With r²SCAN, we obtain for CdBe2S3 (cadmium beryllium sulfide) in Cc a median energy of the optical transitions of 7.256 eV.